First-principles data

AM05 gives sodium germanate (space group Cmc21, orthorhombic) an electron effective mass m* of 0.43 mₑ.
PET-OMAD-S (machine-learned potential) predicts that HfNi2Si2 (space group I4/mmm, tetragonal) has a volume of 13.3 Å3/atom.
rVV10 predicts that Pb2LaNbO6 (space group Pmm2, orthorhombic) (remark: doubtful) has a harmonic average of the effective mass of holes over crystal directions of 1.175 mₑ.
HSE06@PBE gives K2Sb2Al2O7 (space group P-3m1, trigonal) (+2.4% shear strain between [1-100] and [0001]) a calculated E_g^dir of 4.713 eV.
PBEsol gives LaYAl2O6 (space group R32, rhombohedral) (+2.4% uniaxial strain along [11-20]) (remark: without LO-TO splitting) a top zone-centre optical mode of 738 cm⁻¹.
PBE gives InGaP2 (space group P3m1, trigonal) a harmonic average of the effective mass of holes over crystal directions of 0.172 mₑ.
r2SCAN+D4 gives Ga4TeSe3 (space group P3m1, trigonal) (-3% biaxial strain in the (0001) plane, other dimensions held) a calculated band gap of 0.68 eV.
PBE+U gives SrCuFeF6 (space group P-31c, trigonal) a net magnetization of 0.56 μ_B/atom.